RPBE at r2SCAN's lattice run on wurtzite AlN, Al_i, Cs-symmetric defect, net charge +1 finished: bond length Al-N (the shortest at the defect, 72-site cell) = 1.842 Å
r2SCAN run on wurtzite ZnO (P63mc), Al on Zn's site next to N on O's site, charge 0, Cs symmetry finished: bond length Al-N (at the defect) = 1.810 Å, net spin moment = 0 μB
r2SCAN+rVV10 run on clean β-Si3N4(0001) surface, Al atom (bonded to 3 N of the surface) of reacted AlCl3 (split into Al (on N) and 3 × Cl (on Si)), 0.67 nm⁻² coverage (remark: the surface is metastable, as it has a lower form; other products may be lower) finished: bond length Al-N (to the surface) = 1.91 Å, height above the adsorbate-free surface's top heavy atom = 0.0 Å